Computed values

Task: estimate the binary-encounter-Bethe (BEB) theory on G0W0 levels//ωB97X-D3(BJ) result for gaseous Se(OEt)2 (name: diethoxoselenium) (remark: not checked against measurements).
Answer: electron energy at which the ionization cross section peaks 76 eV

Task: estimate the r2SCAN on r2SCAN+rVV10 geometries result for an O atom (in C4H12NO3Si; bonded to 2 O) of the adsorbed product of the step O-SiMe2(NMe2)* + O3 → O-SiMe(NMe2)(OOOMe)* (earlier: SiMe2(NMe2)2 binds at O-H and loses NMe2 as HNMe2) on low-cristobalite SiO2 (101) facet terminated by single silanols at 4.9/nm² (0.61 nm⁻² coverage) (remark: the product may have lower forms).
Answer: Bader charge on O in the ground state -0.07 e

Q: What does r2SCAN+rVV10//rev-vdW-DF2 give for Rh(Me-amd)(CO)2 adsorbed on Rh(111) precovered with 7.6 CO per nm² (1.57 nm² cell, Me-amd: N,N'-dimethylacetamidinate) (remark: the same calculation in rev-vdW-DF2 missed its lab check on clean surfaces; the slab's lower magnetic state isn't used)?
A: The adsorbate binding energy (negative = attractive) is -3.52 eV.

Task: estimate the PBEsol on r2SCAN geometries result for a Rh-on-Al substitution in AlOs [Pm-3m] (chemical-potential range limited by precipitation of the pure elements or by vacancies forming spontaneously, without other compounds as competing phases) (remark: not checked against measurements).
Answer: solution energy of Rh under Os-rich conditions, relative to bulk Rh 1.20 eV and solution energy of Rh under Al-rich conditions, relative to bulk Rh 1.91 eV

Task: estimate the r2SCAN+rVV10//rev-vdW-DF2 result for CH3CHCHC(CH3)O* → CH3CCHC(CH3)O* + H* on Al/Ru-terminated RuAl(110) (remark: the same calculation in rev-vdW-DF2 missed its lab check; the slab's lower magnetic state isn't used).
Answer: barrier height from the adsorbed reactant to the transition state 0.45 eV and E_a,app (from the gas-phase reactant) -2.24 eV

Q: What does PBE0-D3(BJ)//ωB97X-D3(BJ) give for the reaction Mn(SiH3)(CO)4(g) + e⁻ → Mn(SiH3)(CO)3⁻(g) + CO(g) (remark: not checked against measurements; the double hybrid and the other functionals disagree; a ground state's spin is unsure)?
A: The 0 K thermochemical limit for the reaction is -0.50 eV.

Q: What does RPBE//rev-vdW-DF2 give for SiI2OCH(CH3)2* → SiIOCH(CH3)2* + I* on Si/Ti-terminated Ti5Si3(0001) (remark: not checked against measurements; the program warned about an electronic state)?
A: The reaction energy relative to isolated adsorbed species, without coadsorbate interactions is -1.26 eV.

Task: estimate the PBEsol on HSE06 geometries result for the complex formed by a B-on-Ga substitution and a Mn-on-Ga substitution in wurtzite gallium nitride [P63mc] (charge 0, spin 2, about C1 symmetry, nucleus: Ga with 4 N at 1.94 to 1.96 Å, 3.24 Å from the atom with the most spin) (remark: the isotropic part lacks core polarization).
Answer: Fermi contact term for ⁶⁹Ga 18.7 MHz and b(⁶⁹Ga) (axial hf term, A∥ = a + 2b) 1.39 MHz

Q: What does LAK on r2SCAN geometries give for a Zn atom (bonded to 4 O; 3.91 Å from the defect) (the higher in coupling of 2 such) at an O vacancy holding two H (charge +2; as one H on metal and a hydroxyl; the missing O was bonded to 4 Zn; nearest metals Zn at 1.9 Å, Zn at 2.0 Å, Zn at 2.4 Å, Zn at 2.7 Å and Zn at 3.5 Å) in amorphous gallium zinc oxide with an atomic Ga:Zn ratio of 1:5 (remark: such values missed their lab check; a learned potential made the glass)?
A: The ⁶⁷Zn quadrupole coupling constant (C_Q) is 33.6 MHz.

Q: What does r²SCAN give for Pbca-Hf0.5Zr0.5O2 (antipolar orthorhombic polymorph) (Hf16Zr16O64 SQS supercell, one configuration, matched to the polar phase's (011) plane at -3% biaxial strain, own lowest-energy orientation) (remark: not checked against measurements)?
A: The ΔE relative to the polar Pca2_1 film is -17.7 meV per formula unit.

Task: estimate the HSE06 result for the complex formed by a Fe-on-Ga substitution and a Ge-on-Ga substitution in monoclinic gallium oxide (most stable geometry for each charge state) (remark: the supercell may bias an open shell's anisotropy; not checked against measurements).
Answer: dΔE_f/dε for (001) in-plane biaxial strain (positive in tension), q = +1, ε_F = 0 at the VBM -18 meV/% and dE_f/dε (uniaxial stress ∥ [100], tensile ε > 0, q = +1, E_F = E_VBM) -10 meV/%

Task: estimate the r2SCAN molecular dynamics result for the recoil ejection of HfCl from the surface of reconstruction of clean monoclinic HfO2(001) in which 2 Cl were then put in place of O at 5.7 per nm² (centre-of-mass kick of 10.42 eV on HfCl along the outward normal, anchored by 2 Hf-O and 3 Hf-Cl bonds, Hf 2.26 Å under the highest atom, 1.06 nm² cell, 0 K, one trajectory, fragment defined as the kicked atoms plus attached ligands, excluding any that came off) (remark: may be off, as the trajectory didn't conserve energy well).
Answer: E_kin,n of the outgoing fragment at 17.04 fs 8.83 eV, E_kin,n of the outgoing fragment at 38.04 fs 5.43 eV, E_kin,n of the outgoing fragment at 63.63 fs 2.49 eV, E_kin,n of the outgoing fragment at 103.21 fs 0.92 eV, E_kin,n of the outgoing fragment at 161.8 fs 0.74 eV and E_kin,n of the outgoing fragment at 239.96 fs 0.33 eV

Q: What does RPBE on r2SCAN+rVV10 geometries give for free-standing h-BN monolayer with one B vacancy and one Ta adatom, at 2% biaxial tensile strain (remark: not checked against measurements; assumes that the spin changes freely; leaving the opening costs more)?
A: The through-plane migration barrier across the sheet from the landing site is 0.81 eV.

Q: What does r2SCAN + harmonic transition-state theory give for B_i migration in NbSi2 (niobium disilicide) [P6222] (in the (001) plane, along the fastest direction, B2H6 and H2 at 1 bar each, hypothetical dilute solid solution with no compound phases) (remark: not checked against measurements; beyond the dilute limit, so only a formal value)?
A: The log₁₀ of the permeability Φ (atoms m⁻¹ s⁻¹) at 400 °C is 4.6 and the log₁₀ of the permeability Φ (atoms m⁻¹ s⁻¹) at 800 °C is 13.4.

Task: estimate the r2SCAN+rVV10//rev-vdW-DF2 result for the reaction Si3H8* → SiH3SiH2SiH2* + H* on Co/Si-terminated CoSi(100) precovered with 3.2 Me-amd per nm² (1.56 nm² cell, Me-amd: N,N'-dimethylacetamidinate) (remark: the same calculation in rev-vdW-DF2 missed its lab check on clean surfaces' barriers; it may split as it lands; the layer has a lower arrangement that the search missed; the slab's lower magnetic state isn't used).
Answer: barrier height from the adsorbed reactant to the transition state 0.51 eV

Q: What does r2SCAN on HSE06 geometries give for interstitial Mo in 4H-SiC [P63mc] (4H polytype, charge +2, spin 1, about Cs symmetry, nucleus: Si with 4 C at 1.77 to 2.07 Å and 1 Mo at 2.20 Å, 2.2 Å from the atom with the most spin) (remark: the ground state is unsure)?
A: The spin density integrated over the atom's Voronoi cell is 0.020 electrons.

Q: What does r²SCAN give for an In atom (bonded to 6 O; 3.89 Å from the defect) at interstitial H (charge -1; as H on metal; nearest metals In at 1.7 Å, Ga at 2.6 Å, In at 2.7 Å, Ga at 2.8 Å and Zn at 2.8 Å) in amorphous In-Ga-Zn-O (In:Ga:Zn = 1:4:1) (remark: such values missed their lab check, which had only other elements; a learned potential made the glass; usually not the lowest form at this charge; the sign means little, as η is near 1)?
A: The ¹¹⁵In nuclear quadrupole coupling constant (C_Q) is 226 MHz and the η_Q is 0.92.

Q: What does RPBE//rev-vdW-DF2 give for AlHI2(ads) on Ni2Al3(10-11) with Al termination (remark: the same calculation in rev-vdW-DF2 missed its lab check)?
A: The adsorbate binding energy (negative = attractive) is -1.87 eV and the formation energy (reference species: Al(s), HI(g), H2(g)) is -3.32 eV.

Q: What does HSE06 ΔSCF give for an Al atom (bonded to 4 O at 1.77 to 1.90 Å and 1 F at 1.96 Å; bonded to the added F; 1.8 Å into the amorphous Al2O3 from the interface at the Ga face (0001) of Al0.25Ga0.75N) at a Ga dangling bond (backed by three N) with added F (charge 0; 0.2 Å into the Al0.25Ga0.75N from the interface at the Ga face (0001) of Al0.25Ga0.75N) in a stack of Al0.25Ga0.75N(0001)–Al2O3 interface structure (remark: atoms' shifts narrowly missed their lab check; one small model of the interface; the glass has partly ordered; the frozen core made Al's shifts 12% off in test molecules)?
A: The change in the same atom's Al 2p binding energy on introducing the defect is 0.04 eV.

Task: estimate the r2SCAN ΔSCF on r2SCAN+rVV10 geometries result for a surface O atom (bonded to 3 Zr, and to Si of the adsorbate; 0.6 Å below the adsorbate-free surface's top heavy atom) beside intact adsorbed SiH3(NiPr2) on clean m-ZrO2(-111) (0.75 nm⁻² coverage) (remark: its lab check passed, but had no case like this).
Answer: O 1s core ionization energy (relative to the vacuum level of the surface with no adsorbate, calibrated using one experimental peak) 535.93 eV, oxygen 1s core-electron binding energy shift (ΔCEBE) from the same level in the substrate 0.78 eV, initial-state part of BE(O 1s) − BE(substrate O 1s) 0.34 eV and final-state contribution to the O 1s core-level shift relative to the substrate peak 0.44 eV

Task: estimate the HSE06 result for an O vacancy near the interface of orthorhombic Hf0.5Zr0.5O2(100) on amorphous Al2O3 (3.4 Å into the amorphous Al2O3 from interface 1, at a site bonded to 3 Al) (remark: one site in one model; a metastable level; this method missed its lab check).
Answer: (+1/0) charge transition level above the VBM of orthorhombic Hf0.5Zr0.5O2 3.92 eV, E_C − ε(+1/0) for orthorhombic Hf0.5Zr0.5O2 1.64 eV, (+1/0) charge transition level above the VBM of amorphous Al2O3 3.47 eV and trap depth below the conduction band of amorphous Al2O3, +1/0 transition 1.97 eV

Q: What does rev-vdW-DF2//r2SCAN+rVV10 give for BCl3 on Ge(111) terminated by one H atom per surface Ge atom (not dissociated, surface concentration 0.80E14 cm-2) (remark: not checked against measurements)?
A: The electronic adsorption energy ΔE_ads, exothermic negative is -0.24 eV.

Q: What does PBE0-D3(BJ)/SMD//B3LYP-D4 give for acid-promoted Si-O bond cleavage of Si(CH2OH)(OH)2-OSiH3 by H3O⁺ in aqueous solution, a cluster model for low-k dielectrics and silane monolayers (microsolvated by 3 extra waters, 1 mol/L etchant, associative route) (remark: this method missed its lab check; the change with temperature is unreliable; probably too high, as the hydronium must stay beside the bond)?
A: The log10 of the reaction rate per bond in 1/s from the Eyring equation at 80 °C with 1 M etchant is -0.8 and the log10 of the reaction rate per bond in 1/s from the Eyring equation at 160 °C with 1 M etchant is -0.2.

Q: What does transition-state theory with Eckart tunneling on CCSD(T)//ωB97X-D3(BJ) give for the gas-phase conversion of Ga(CH3)F2 to GaF3 via protonolysis by HF with release of CH4 (remark: the same calculation in ωB97M-V missed its lab check on rates; its basis overbinds saddles with such heavy atoms, so the barrier is probably too low)?
A: The log10 of the high-pressure-limit rate constant (cm³ molecule⁻¹ s⁻¹) at 100 °C is -21.1, the log10 of the high-pressure-limit rate constant (cm³ molecule⁻¹ s⁻¹) at 200 °C is -19.5, the log10 of the high-pressure-limit rate constant (cm³ molecule⁻¹ s⁻¹) at 300 °C is -18.3 and the log10 of the high-pressure-limit rate constant (cm³ molecule⁻¹ s⁻¹) at 400 °C is -17.5.

Q: What does r²SCAN give for a W monovacancy in WSi2 (tungsten disilicide) [I4/mmm]?
A: The Ω_rel (supercell size: 300 sites) is -3.2 Å^3.

Task: estimate the HSE06 result for Be on Ga's site next to a vacancy of As in CuAu-I ordered InGaAs2 [P-4m2] (an ordered alloy, in its lowest form at each charge) (remark: not checked against measurements).
Answer: relaxation volume ΔV_rel of the 0 charge state -21.7 Å^3, formation energy sensitivity to equibiaxial tensile strain in the (001) plane for the defect with charge 0, ∂E_form/∂ε 126 meV/%, min. dE_f/dε over orientations (uniaxial stress ∥ [100], tetragonal cell, tensile ε > 0, q = 0) -18 meV/% and upper limit over orientations of the formation energy vs. tensile strain slope, [100] uniaxial stress in the tetragonal setting, charge 0 141 meV/%

Q: What does r2SCAN+rVV10//rev-vdW-DF2 give for the reaction TiCpCl* → Ti(Cp)* + Cl* on Si/Ti-terminated C54-TiSi2(131) (axes a < b < c) (remark: the same calculation in rev-vdW-DF2 missed its lab check)?
A: The barrier height from the adsorbed reactant to the transition state is 1.14 eV.

Q: What does RPBE give for Ca2Pt2Cd [Immm]?
A: The lattice constant a is 4.5264 Å, the lattice constant b is 5.9998 Å and the length of lattice vector c is 8.7096 Å.

Q: What does HSE06 give for interstitial Ru in Al2SbAs [P-4m2] (ordered alloy, elemental reference states for all atomic chemical potentials) (remark: a lower state may be missing; a hybrid suits this metal reservoir poorly; not checked against measurements)?
A: The midgap formation energy is 1.32 eV, the lowest-formation-energy charge state at midgap is 1 e, the formation energy in the +2 charge state with the Fermi level at the valence band maximum is 0.52 eV, the formation energy in the +1 charge state with the Fermi level at the valence band maximum is 0.65 eV and the formation energy in the 0 charge state with the Fermi level at the valence band maximum is 1.42 eV.

Q: What does r2SCAN+rVV10 give for Ni(111) under 3% of biaxial tension?
A: The work function Φ is 4.82 eV.

Q: What does harmonic transition-state theory on rev-vdW-DF2 give for the reaction Ir(EtCp)(cod)* + O* → Ir(cod)* + cyclo[C(CH2CH3)(O)CHCHCHCH]* on Ir(211) (cod: 1,5-cyclooctadiene) (remark: this method missed its lab check on barriers; the saddle is only one stage's, and another may be higher; the barrier may be far too high, as the path may not begin at the reactant's lowest pose; DFT didn't follow the whole path)?
A: The log10 of the reverse rate coefficient in s⁻¹ per surface site at 300 °C, for unit coverages of the reacting species is -11.3.

Q: What does RPBE//rev-vdW-DF2 give for the reaction Al(N(CH3)2)2* + ZrCl4* → Al(N(CH3)2)2Cl* + ZrCl3* on Al-terminated D023-ZrAl3(110)?
A: The E_TS − E_IS, with the reactants adsorbed separately as the initial state is 0.98 eV.